{"formula": "AgZn4", "sg": "C2/m, No. 12", "case": "(001) slab, 11.6 Å film", "xc": "r2SCAN", "electron work function [eV]": 4.19}
{"formula": "Pt3Ni", "sg": "R-3m", "case": "(11-20) surface, 8.2 Å film", "xc": "HSE03", "electron work function [eV]": 4.84}